## Ga6P5As (C222)
PET-OMat-S (machine-learned potential) results
Debye temperature Θ<sub>D</sub> from the average sound velocity: 399.5 K